Compound & Symmetry & Case & Functional & Remark & Result \\
\hline
loss of one F atom from adsorbed SiCl2F2 to the surface, forming SiCl2F* and F*, on Si-terminated Mo5Si3(110) & - & - & harmonic transition-state theory on r²SCAN+rVV10//rev-vdW-DF2 & the same calculation in rev-vdW-DF2 missed its lab check on barriers & log10 of the forward rate constant in s⁻¹ (200 °C) 1.2; log10 of the forward rate constant in s⁻¹ (300 °C) 3.1; log10 of the forward rate constant in s⁻¹ (400 °C) 4.4; log10 of the backward rate constant in s⁻¹ (300 °C, per site at unit coverages) -1.0; log10 of the reaction probability per collision from the gas (300 °C) -10.1 \\
gas-phase dissociative electron attachment e⁻ + MoCpCl(CO) → MoCpCl⁻ + CO & - & - & B2GP-PLYP-D3(BJ)//ωB97X-D3(BJ) & not checked against measurements & thermochemical threshold energy at 0 K 0.47 eV \\
gaseous GaMe(tBu) & - & name: (tert-butyl)(methyl)gallium & binary-encounter-Bethe (BEB) theory on Hartree-Fock orbitals with an ωB97M-V threshold & not checked against measurements & total electron-impact ionization cross section at 8 eV 0.268 Å²; total electron-impact ionization cross section at 10 eV 0.745 Å²; total electron-impact ionization cross section at 12 eV 1.36 Å²; total electron-impact ionization cross section at 15 eV 2.77 Å²; total electron-impact ionization cross section at 20 eV 6.56 Å²; total electron-impact ionization cross section at 30 eV 11.9 Å² \\
reactant complex of the gas-phase abstraction Rh(Me-amd)(CO)2 + OH → Rh(CH3NC(CH2)NCH3)(CO)2 + H2O & - & doublet; Me-amd: N,N'-dimethylacetamidinate & ωB97X-D3(BJ) & - & entropy at 298 K and 1 bar relative to the separated reactants -151.0 J/(mol K); Rh-O distance (additional bond between the two reactants) 2.13 Å; Rh-O Mayer bond order (additional bond between the two reactants) 0.82; total Hirshfeld charge on the first reactant's atoms 0.34 e; net spin population on the first reactant's atoms 0.73 \\
O interstitial in low-density amorphous InGaZnO4 (4.75 g/cm³) & - & at a site where it rests at charge 0 as a peroxide ion, with O bonded to Ga at 1.84 Å, and O bonded to Zn at 1.90 Å, In at 2.18 Å & HSE06 & a learned potential made the glass; not checked against measurements, and a related check on crystals missed; a single hole may be bound too weakly; one site in one model & transition level below conduction band (0/-1) 0.52 eV; transition level below conduction band (-1/-2) 1.33 eV; transition level above valence band (0/-1) 2.06 eV; transition level above valence band (-1/-2) 1.26 eV \\
gas-phase dissociative electron attachment e⁻ + Ni(CO)2(PMe3) → Ni(CO)2⁻ + PMe3 & - & - & ωB97M-V//ωB97X-D3(BJ) & not checked against measurements; the double hybrid and the other functionals disagree & thermochemical threshold energy at 0 K 1.01 eV \\
reaction CO* → C* + O* on Rh(111) precovered with 4.0 CHC per nm² & - & simulation cell of 1.01 nm² in the surface plane & optB88-vdW//rev-vdW-DF2 & the same calculation in rev-vdW-DF2 missed its lab check on clean surfaces' barriers; the surface itself rearranges; the layer rearranges into a lower form than its reference; the barrier may be too high, as the path starts above the reactants' lowest state; the layer rearranges into a higher form than its reference, and a lower one may exist & reverse activation barrier from the separately adsorbed products 1.85 eV \\
Mo(C6H6)2 adsorbed on silanol-terminated α-cristobalite SiO2(101), 4.9 single (non-geminal) silanols per nm² & - & molecular adsorption, coverage 0.61 nm⁻² & rev-vdW-DF2//r²SCAN+rVV10 & the same calculation in r2SCAN+rVV10 missed its lab check & adsorption energy (negative if bound) -0.71 eV \\
single Ni adatom on a freestanding 1T-ZrS2 monolayer & - & - & r²SCAN+rVV10 with spin–orbit coupling & such values missed their lab check & transition level above valence band (+2/+1) -0.10 eV; transition level below conduction band (+2/+1) 1.59 eV; transition level relative to the vacuum level (+2/+1) -6.85 eV; transition level above valence band (+1/0) 0.45 eV; transition level below conduction band (+1/0) 1.05 eV; transition level relative to the vacuum level (+1/0) -6.31 eV \\
bare W(110) surface versus the β-Si3N4(0001) surface with 6.0 OH per nm² and 6.0 NH per nm² & - & initial uptake of tetrakis(dimethylamido)hafnium after the inhibitor (dimethylamino)trimethylsilane (100 Pa; a layer with a one-molecule gap in each cell wherever it stays), under 10 Pa of precursor & transition-state theory on r²SCAN+rVV10 (no better than guessing on published processes) & this method missed its lab check on sticking probabilities; first steps on ideal surfaces, not a film's selectivity; the slab has a lower form; this approach missed its lab check on selectivity; uptake on W(110) may be too high; uptake on hydroxylated Si3N4 is rough & log10 of the uptake rate on W(110) over that on hydroxylated Si3N4 (150 °C) 0.0; log10 of the uptake rate on W(110) over that on hydroxylated Si3N4 (250 °C) 0.0; log10 of the uptake rate on W(110) over that on hydroxylated Si3N4 (350 °C) 0.0 \\
rutile TiO2 & P42/mnm, No. 136 & Au at the Ti position (Au_Ti) & DD-RSH-CAM & spin-orbit coupling matters here, and is left out; less sure for a partly filled d or f shell & transition level above valence band (+1/-1) 1.83 eV; transition level below conduction band (+1/-1) 2.25 eV; transition level above valence band (-1/-2) 2.41 eV; transition level below conduction band (-1/-2) 1.66 eV; transition level above valence band (-2/-3) 2.86 eV; transition level below conduction band (-2/-3) 1.21 eV \\
elementary step acac* + H2O* -> Hacac* + OH* on the Mo(321) surface & - & Hacac: acetylacetone (enol), acac: acetylacetonate & optB88-vdW//rev-vdW-DF2 & not checked against measurements & reaction energy (each species adsorbed separately) -0.53 eV \\
gas-phase reaction Al(CH3)BrCl → Al(CH3)Cl + Br & - & - & r²SCAN+rVV10//PBE0-D3(BJ) & not checked against measurements & reaction enthalpy at 298 K 421.9 kJ/mol \\
TiN (100), bare & - & tetrakis(dimethylamido)hafnium adsorbed on a full inhibitor layer of butanethiol (bound by BuSH → C4H9S* + ½ H2; 5.6 per nm²), lateral cell area: 1.78 nm² & r²SCAN+rVV10 & its electronic state is in doubt; the reference layer relaxed to a lower form & shortest distance from the molecule's H to an inhibitor's H 2.23 Å; height of the precursor's Hf above the undisturbed layer's top heavy atom 4.1 Å; net Bader charge of the adsorbed molecule 0.01 e \\
amorphous Ga-Zn oxide (Ga:Zn = 1:5) & - & O atom (bonded to 1 Ga and 2 Zn; 3.48 Å from the defect) at an O vacancy (charge +2; the missing O was bonded to 1 Ga and 2 Zn; nearest metals Zn at 2.0 Å, Ga at 2.0 Å, Zn at 2.5 Å, Zn at 3.2 Å and Ga at 3.2 Å) & r2SCAN & not checked against measurements; a learned potential made the glass; without the cell's charged background, about 0.2 eV higher per unit of positive charge; with the core hole its sign may differ & initial-state O 1s binding-energy shift (relative to its element's mean in the defect-free film) 0.41 eV; initial-state O 1s binding-energy shift (relative to the same atom without the defect) 0.56 eV \\
zircon-type HfSiO4 & - & interstitial P atom (P_i) & r²SCAN with HSE06 band edges & a lower state may be missing; the host's gap may be too narrow & transition level above valence band (+1/-1) 4.26 eV; transition level below conduction band (+1/-1) 2.99 eV; transition level above valence band (-1/-3) 5.18 eV; transition level below conduction band (-1/-3) 2.07 eV \\